crystal, symmetry, system, method, remark, result
ordered Mg0.5Zn0.5Te, "P-4m2, No. 115", -, HSEsol, -, calculated width of the largest electronic gap close to EF 2.428 eV; calculated electronic gap between occupied and empty levels 2.428 eV
AuSb2Sn2(100), "Aea2, No. 41", film thickness 13.1 Å, r2SCAN+SOC, doubtful: it includes the strain energy of another functional's geometry, E_surf -0.03 J/m2